| Compound | Symmetry | Functional | Mean atomic volume [Å3/atom] |
|---|---|---|---|
| TiIrGe | P-6m2 | DFT (PBEsol) | 14.7 |
| NbZrW2C4 | P2/m | DFT (r2SCAN) | 11.1 |